Simulation summary

CaZnAs(010) surface in C2/m, 4.2 Å thick / HSE06 / mean distance to the closest neighbouring atom 2.628 Å / slab thickness between the outermost nuclei 2.120 Å / smallest interatomic separation 2.476 Å
Pb2CdSe2Te(10-10) surface in P-3m1, 11.1 Å thick / HSE06 / mean distance to the closest neighbouring atom 2.850 Å / slab thickness between the outermost nuclei 9.638 Å / smallest interatomic separation 2.662 Å
ZnSbI in Cmcm, isolated sheet, 2-layer / HSE06+D3 / mean distance to the closest neighbouring atom 2.648 Å / vertical height h between the lowest and highest atoms 18.69 Å / mean interlayer distance 10.91 Å
Mg3S2Se(010) surface in Cc, 12.2 Å thick / HSE06 / mean distance to the closest neighbouring atom 2.433 Å / slab thickness between the outermost nuclei 10.49 Å / smallest interatomic separation 2.356 Å
Ti3Nb2Al2(10-11) surface in R-3m, 7.6 Å thick / r2SCAN / mean distance to the closest neighbouring atom 2.668 Å / slab thickness between the outermost nuclei 6.862 Å / smallest interatomic separation 2.646 Å
TiPd2In(11-20) surface in P63/mmc, 8.7 Å thick / r2SCAN / mean distance to the closest neighbouring atom 2.598 Å / slab thickness between the outermost nuclei 6.725 Å / smallest interatomic separation 2.530 Å
Na4HgP2(11-20) surface in R-3m, 5.0 Å thick / PBEsol / mean distance to the closest neighbouring atom 2.613 Å / slab thickness between the outermost nuclei 2.606 Å / smallest interatomic separation 2.382 Å
LaIrO4(001) surface in P21/c, 11.1 Å thick / r2SCAN / mean distance to the closest neighbouring atom 2.004 Å / slab thickness between the outermost nuclei 10.19 Å / smallest interatomic separation 1.854 Å
SrScAs(100) surface in P4/nmm, 6.4 Å thick / r2SCAN / mean distance to the closest neighbouring atom 2.864 Å / slab thickness between the outermost nuclei 4.860 Å / smallest interatomic separation 2.647 Å
BaMgGe in P213, (110) surface, 15.3 Å film / HSE06 / mean distance to the closest neighbouring atom 2.852 Å / slab thickness between the outermost nuclei 14.23 Å / smallest interatomic separation 2.542 Å
Na2BaSiSe4(100) surface in I-42m, 3.7 Å thick / HSE06 / mean distance to the closest neighbouring atom 2.532 Å / slab thickness between the outermost nuclei 2.587 Å / smallest interatomic separation 2.300 Å
Ta3AsP2(11-20) surface in P-6m2, 8.3 Å thick / r2SCAN / mean distance to the closest neighbouring atom 2.498 Å / slab thickness between the outermost nuclei 7.458 Å / smallest interatomic separation 2.441 Å